| crystal | space group | system | method | result |
|---|---|---|---|---|
| hexagonal Pd3Hg intermetallic | P6_3/mmc | - | r²SCAN | calculated band gap 0.0 eV |
| orthorhombic scandium ruthenium bromide Sc4RuBr6 | Pbam | (110) face | r2SCAN+rVV10 | E_vac − E_F 4.2 eV |